First-principles data

Q: What does WC give for TiFe3Al2 (P4/mmm)?
A: The total magnetic moment per atom is 0.22 μ_B/atom.

Task: estimate the MS1 result for Co3N (P6322) (-1.5% biaxial strain in the (11-20) plane).
Answer: total magnetic moment per atom 0.78 μ_B/atom

Q: What does HSE06 give for ordered Hf0.5Zr0.5Mn2 (F-43m)?
A: The total magnetic moment per atom is 1.82 μ_B/atom.

Q: What does N12 give for ZnNi2V2O8 (Cmce)?
A: The total magnetic moment per atom is 0.31 μ_B/atom.

Q: What does PBEsol give for MnCo2Sn3 (Cmmm) (ε_biax = -1% in the (100) plane)?
A: The total magnetic moment per atom is 0.55 μ_B/atom.

Q: What does r2SCAN give for FeCuN (P4/nmm)?
A: The total magnetic moment per atom is 1.20 μ_B/atom.

Q: What does TM give for BaSrCrTaO6 (F-43m) (remark: not the ground state)?
A: The total magnetic moment per atom is 0.30 μ_B/atom.

Task: estimate the SCAN result for ScNb2Mn3 (P4/mmm) (4 GPa) (remark: doubtful: the cells may be in different spin or electronic states, so their differences needn't come from the stated change).
Answer: total magnetic moment per atom 1.02 μ_B/atom

Q: What does LDA give for InMnVF6 (P312)?
A: The total magnetic moment per atom is 0.78 μ_B/atom.

Task: estimate the HISS result for ScCo2Sn (Fm-3m) (10 GPa).
Answer: total magnetic moment per atom 0.76 μ_B/atom
When ScCo2Sn (Fm-3m) at ambient pressure is measured, the saturation moment per atom is 0.255 μB (at 4.2 or 5 K).

Q: What does LDA+SOC give for CuPtF6 (R-3) (+2% uniaxial strain along [0001])?
A: The total magnetic moment per atom is 0.12 μ_B/atom.

Task: estimate the HSE06 result for TlCoCl3 (P63/mmc).
Answer: total magnetic moment per atom 0.60 μ_B/atom

Q: What does r2SCAN give for BaSrLaRuO6 (R3) (remark: not the ground state)?
A: The total magnetic moment per atom is 0.30 μ_B/atom.

Q: What does PBEsol+SOC give for NaNiO2 (P21/c) (strained +1.5% in shear between [100] and [010])?
A: The total magnetic moment per atom is 0.25 μ_B/atom.

Task: estimate the PBEsol result for Au4Co3 (I4/mmm).
Answer: total magnetic moment per atom 0.74 μ_B/atom

Task: estimate the HSE03 result for Nd2AuZnSi2 (P-6m2) (4 GPa) (remark: doubtful: the run may have ended in a false, metastable or unconverged electronic or spin state).
Answer: total magnetic moment per atom 1.22 μ_B/atom

Q: What does r2SCANh give for CaMgVI6 (P312)?
A: The total magnetic moment per atom is 0.33 μ_B/atom.

Task: estimate the HISS result for ScSbNi2O6 (R3) (remark: not the ground state).
Answer: total magnetic moment per atom 0.40 μ_B/atom

Q: What does r2SCAN+rVV10 give for MnRu2Bi (Fm-3m)?
A: The total magnetic moment per atom is 1.04 μ_B/atom.

Q: What does LDA give for Ti3Mn2Fe (P4/mmm) (ε_biax = +1.5% in the (001) plane)?
A: The total magnetic moment per atom is 0.00 μ_B/atom.

Task: estimate the PBEsol+U result for PrScSi (I4/mmm).
Answer: total magnetic moment per atom 0.93 μ_B/atom

Task: estimate the r2SCAN result for BaMnWO6 (P312) (uniaxial strain ε = -1% along [11-20]).
Answer: total magnetic moment per atom 0.33 μ_B/atom

Q: What does TASK give for Fe2BiNbO6 (R3)?
A: The total magnetic moment per atom is 0.80 μ_B/atom.

Q: What does r2SCAN+D3(BJ)-ATM give for Hf4VS6Se4 (P3m1) (on the lattice of Hf4ZrS6Se4)?
A: The total magnetic moment per atom is 0.07 μ_B/atom.

Q: What does M06-SX give for NiZrO3 (R-3)?
A: The total magnetic moment per atom is 0.40 μ_B/atom.

Q: What does HSE06 give for RbCrS2 (R3m) (+2% biaxial strain in the (10-10) plane, other dimensions held)?
A: The total magnetic moment per atom is 0.75 μ_B/atom.

Task: estimate the r2SCAN result for SrNiP (P-6m2) (with the lattice vectors of SrPtP) (remark: doubtful).
Answer: total magnetic moment per atom 0.09 μ_B/atom

Task: estimate the HSE06 result for SmOsGe3 (I4mm) (on the lattice of LaOsGe3).
Answer: total magnetic moment per atom 1.14 μ_B/atom

Q: What does r2SCAN+rVV10 give for MnO (Cmc21)?
A: The total magnetic moment per atom is 0.00 μ_B/atom.

Q: What does N12 give for V2FeNi9 (Immm)?
A: The total magnetic moment per atom is 0.28 μ_B/atom.

Q: What does LDA give for YOsH6 (R-3m)?
A: The total magnetic moment per atom is 0.04 μ_B/atom.

Q: What does HSE06 give for Fe7Ni (Im-3m)?
A: The total magnetic moment per atom is 2.60 μ_B/atom.